First-principles data

Calculations on Li2Be2Se3 in R-3m with HSE06+D3 yield an enthalpy of formation of -0.9 eV per atom.
Calculations on rhombohedral PdTe in R-3m with vdW-DF-cx yield an enthalpy of formation of -0.3 eV per atom. In the lab, PdTe (P63/mmc) shows a formation enthalpy of -9 kcal/mol (298 K).
With r2SCAN, we obtain for monoclinic Pt$_2$PaTh in P2$_1$/c an enthalpy of formation of -1.1 eV per atom.
Calculations on trigonal Th$_3$C$_2$As in P-3m1 with r2SCAN yield an enthalpy of formation of -0.8 eV per atom.
With r2SCAN, we obtain for rock-salt CrTe an enthalpy of formation of -0.4 eV per atom.
With r2SCAN+rVV10, we obtain for Ca2NF in R-3m an enthalpy of formation of -2.3 eV per atom.
Calculations on monoclinic AgCa$_2$NaSb$_2$ in P2$_1$/m with HSE06 yield an enthalpy of formation of -0.8 eV per atom.
Calculations on tetragonal Tl$_2$CdLi$_2$Na in P4/mmm with r2SCAN yield an enthalpy of formation of -0.2 eV per atom.